Simulation summary

A Si dangling bond (backed by two Si and one Ge, a model of the Pb1 centre) near the interface of SiO2 on Si0.5Ge0.5(001) coherently strained to Si (1.0 Å into the Si0.5Ge0.5 from interface 1, total charge +1, reaction: Si-H + H on an anion → bare Si + H2) was studied in HSE (remark: one path at one site in one model; the reactants have a lower arrangement; this method missed its lab check), where its initial-state energy relative to an isolated neutral dangling bond, gas-phase H2 and a hole at the valence-band maximum of Si0.5Ge0.5 equals 0.36 eV.